Calculated properties

[DFT (r2SCAN)] AuLa2Ge3 in Imm2, No. 44: ρλ product along the least favorable axis = 31.7 ×10⁻¹⁶ Ω m²
[DFT (r2SCAN)] Sn8CoCa4 in Pmm2, No. 25: ρλ product along the least favorable axis = 62.7 ×10⁻¹⁶ Ω m²
[DFT (r2SCAN)] Zr3MoRh2 in P-3m1: ρλ product along the least favorable axis = 20.4 ×10⁻¹⁶ Ω m²
[DFT (r2SCAN)] Au2Pd3Mg3 in Pmmm, No. 47: ρλ product along the least favorable axis = 19.0 ×10⁻¹⁶ Ω m²
[DFT (r2SCAN)] Pt4Pd7W in P-1, No. 2: ρλ product along the least favorable axis = 16.7 ×10⁻¹⁶ Ω m²
[r²SCAN+rVV10] Au2Y5Te2 in Cmce, No. 64: ρλ product along the least favorable axis = 90.3 ×10⁻¹⁶ Ω m², spin polarization of the current = -48 %
[DFT (r2SCAN)] Co2TbGe2 in I4/mmm, No. 139: ρλ product along the least favorable axis = 19.5 ×10⁻¹⁶ Ω m²
[DFT (r2SCAN)] PdYGe3 in P2/m, No. 10: ρλ product along the least favorable axis = 58.1 ×10⁻¹⁶ Ω m²